DFT results

## MgZrRhAl (F-43m)
DFT-HSE06 results
average electron effective mass: 0.72 m₀

## CaScAu2Ga2 (P-3m1)
DFT-PBEsol results
second-order elastic constant C33: 89.55 GPa
second-order elastic constant C44: 32.94 GPa
Poisson's ratio (Voigt–Reuss–Hill average): 0.259
longitudinal sound velocity vl (polycrystalline): 3.979 km/s
transverse elastic wave velocity in the polycrystal: 2.269 km/s
elastic-constant Debye temperature TD: 278.4 K

## SrNi2Al9 (P6/mmm)
PET-OMat-S (machine-learned potential) results
enthalpy of formation: -0.4 eV/atom

## AgInZrSe3 (P21/m)
DFT-PBEsol results
polycrystalline shear modulus in the Voigt-Reuss-Hill approximation: 20.65 GPa
Hill Young's modulus EH: 52.32 GPa
highest Γ-point phonon frequency of the simulation cell: 230.1 cm⁻¹
Poisson's ratio (Voigt–Reuss–Hill average): 0.267
longitudinal sound velocity vl (polycrystalline): 3.200 km/s
transverse elastic wave velocity in the polycrystal: 1.804 km/s

## BeZn3S4 (P-43m)
DFT-HSE06 results
calculated energy band gap: 4.0 eV

## BaEu4Cd (P4/mmm)
DFT-HSE06 results
remark: doubtful: it relaxed to a cell whose proportions differ from the given one's by over 8%; without LO-TO splitting
top zone-centre optical mode: 86 cm⁻¹

## TiPdPtTe3Se3 (R3)
rVV10 results
highest Γ-point phonon frequency of the simulation cell: 237.8 cm⁻¹

## NbMoN (P4/nmm), (001) biaxial strain, ε = +2%
DFT-r2SCAN results
remark: without LO-TO splitting
top zone-centre optical mode: 592 cm⁻¹